Simulation summary

At the HSEsol level, PtFe2Mn [I-4m2] (lattice fixed to that of MoFe2Pt) shows a theoretical band gap of 0.00 eV.
At the hybrid DFT (HSE06) level, IrGe [P213] shows a theoretical band gap of 0.00 eV. When IrGe (B13, MnP type, Pnma) is measured, the band gap is 0 eV (a metal, no gap).